Computed values

La3Sn (space group Pm-3m), (100) surface, ending in 2 La over LaSn by r²SCAN → work function 3.3 eV
Rh5Ta4Sb5(3 1 2) surface (space group No. 82), terminated by Rh over Ta4Rh3Sb4, from the bulk band edges by HSE → conduction band minimum below the vacuum level 3.4 eV
Ga5P3Se3 (space group No. 25), H interstitial, Δμ at the growth limit of lowest defect ΔHf by r2SCAN with HSE06 band edges → formation energy at the VBM for charge state +1 0.34 eV, formation energy at the VBM for charge state -1 2.85 eV
perovskite CaZrS3 (space group Pnma), Zr vacancy, in the growth that favours it most by r2SCAN with HSE06 band edges → energy of defect formation with the Fermi level at the gap centre 2.80 eV
A-lanthana, Hf–Si complex (Hf(La)–Si(La)) by PBE0 → complex binding energy for (Hf(La)-Si(La))[2+] formed from Hf(La)[+] + Si(La)[+] (positive means attraction) 0.35 eV
Bi2Ba3TeO9(10-10) surface (space group No. 165), terminated by O over BaBi, from the bulk band edges by HSE → conduction band minimum below the vacuum level 1.5 eV
Sr2S (space group P4/nmm) by r2SCAN+rVV10 → average volume per atom 36 Å³ per atom
Au2TiAl (space group Fm-3m), (110) surface, ending in Au2TiAl over Au2TiAl by r²SCAN → surface formation energy 1.4 J m-2
SbAsO4(0 0 1) surface (space group No. 11), terminated by Sb over 2 O by r2SCAN+rVV10 → surface formation energy 0.3 J m-2
strontium germanate (space group No. 2), Al substitutional on Ge, Wyck. 2i, x/a = 0.24, y/b = 0.2, z/c = 0.86 by r2SCAN with HSE06 band edges → free-to-bound emission linewidth at 300 K (electron capture in charge state 0) 0.73 eV
IrPr2NaO6(0 0 1) surface (space group No. 14), terminated by 2 O over NaIr, from the bulk band edges by r²SCAN (remark: 4f levels left out) → conduction band minimum below the vacuum level 4.7 eV
Al4GeO8 (space group No. 12), F substitutional on O, Wyck. 4i, x/a = 0.17, y/b = 0, z/c = 0.22 by HSE → (+/-) charge transition level above the VBM 4.95 eV, (+/-) charge transition level below the CBM 1.00 eV
KVH2P2O6 (space group No. 36), neutral vanadium vacancy, V-rich by r2SCAN+U → ΔM_tot -5 Bohr magnetons
ordered AgGa0.5Al0.5Se2 (space group No. 82), Al vacancy, Δμ at the growth limit of lowest defect ΔHf by r2SCAN+rVV10 with HSE06 band edges → formation energy at the VBM for charge state -3 5.01 eV
NiAl0.233Ga0.767 (space group Pm-3m), random alloy by r²SCAN → average volume per atom 12 Å³ per atom
In2Au3 (space group No. 164), neutral In vacancy, In-rich by r²SCAN (remark: ends as Au on In's site beside a vacancy of Au) → formation energy before relaxation 1.60 eV
CuLa3SiS7 (space group No. 173), antisite Cu on the Si sublattice, Δμ at the growth limit of lowest defect ΔHf by r2SCAN with HSE06 band edges (remark: further charges may be stable) → energy of defect formation with the Fermi level at the gap centre 0.78 eV
zircon-type lutetium orthovanadate(1 0 0) surface (space group No. 141), terminated by O over LuVO2, from the bulk band edges by HSE → conduction band minimum below the vacuum level 4.3 eV
monoclinic hafnia, Sc–Cu complex (Sc(Hf)–Cu(i)) by HSE (remark: the host may rearrange around Sc_Hf(+1)) → complex binding energy for Fermi level at the host's own trapped hole's level (positive means attraction) 0.58 eV
SnAg3P7 (space group No. 11) by r²SCAN → computed energy gap 0.7 eV
Pt3ZnO6 (space group No. 65), O vacancy, 8p site (0.21, 0.37, 0) by r2SCAN with HSE06 band edges (remark: further charges may be stable) → E_ZPL (electron capture, initial charge 0) 0.72 eV, Franck–Condon shift for electron capture at charge 0 0.18 eV, mean energy of the phonons coupled to electron capture by a center of charge 0 44 meV, lower-bound Huang-Rhys factor for capture of an electron by the defect with charge 0 4.1, classical NMP barrier (e⁻ capture, initial charge state 0) 0.42 eV, PL peak position for radiative electron capture by the 0 charge state 0.55 eV
Ga2Se3 (space group I41md), (101) surface, ending in half a plane of Ga over Se by r2SCAN+rVV10 → work function 5.3 eV
ordered W0.75Mo0.25(0 0 1) surface (space group No. 10), terminated by a half layer of Mo over W by r²SCAN → surface formation energy 3.7 J m-2
Ti5Te(1 1 0) surface (space group No. 65), terminated by a half layer of Te over Ti by r²SCAN → surface formation energy 1.4 J m-2
Ti4La2O11(1 0 -1) surface (space group No. 15), terminated by O over O and La, from the bulk band edges by HSE → ionization energy 7.9 eV
alpha-aluminum oxide, Cl–vacancy complex (Cl(O)–V(O)) by HSE (remark: the host may rearrange around Cl_O–v_O(-1); the host may rearrange around Cl_O(-1)) → complex binding energy for (Cl(O)-V(O))[-] formed from Cl(O)[-] + V(O)[0] (positive means attraction) 2.16 eV
Pd21Ge8(1 0 1) surface (space group No. 88), terminated by Pd over Pd2Ge by r²SCAN → Pd surface-atom displacement along the outward normal, referenced to the slab center -0.25 Å
Bi3Co(0 0 1) surface (space group No. 14), terminated by Bi over Bi and CoBi by r2SCAN+rVV10 → surface formation energy 0.4 J m-2
potassium cuprate(III) (space group No. 63), (1 1 0) surface plane, terminated by K over 2 O by r²SCAN → K surface-atom displacement along the outward normal, referenced to the slab center -0.11 Å
Nb4CoS8 (space group No. 194) by r²SCAN → magnetic moment 0.0 μB/atom
triiron silicide (space group No. 225), Zr in dilute solid solution by r²SCAN (remark: it replaces Fe) → enthalpy of solution at saturation 2.26 eV, solute-induced volume change 7.3 Å³ per solute atom, solute magnetic moment -0.3 Bohr magnetons
β-Ga2O3 (space group C2/m), F on O's site next to Sn on Ga's site by PBE0 → (2+/0) charge transition level above the VBM 4.19 eV